First-principles data

formula; space group; functional; magnetic moment [μB/atom]
Li3Ba2MgSb4; No. 115; r²SCAN; 0.00
GaHf3N2; P63/mmc; r2SCAN+rVV10; 0.00
Pd4PbAs3; No. 44; r²SCAN; 0.00
LiMnSi2O6; No. 2; r2SCAN+U; 0.00